Calculations on V2Bi4O11 (space group P2/c, No. 13) with r²SCAN yield a closest V–O contact distance of 1.68 angstrom and a closest Bi–O contact distance of 2.19 angstrom.
Calculations on Ce4GePo3 (space group I4/mmm, No. 139) with r2SCAN+rVV10 yield a Ce 5d projected DOS at the Fermi level (states/eV per Ce atom) of 0.68, a Ce 4f projected DOS at the Fermi level (states/eV per Ce atom) of 0.64, a Ge 4s projected DOS at the Fermi level (states/eV per Ge atom) of 0.002, a Ge 4p projected DOS at the Fermi level (states/eV per Ge atom) of 0.11 and a Po 6p projected DOS at the Fermi level (states/eV per Po atom) of 0.038.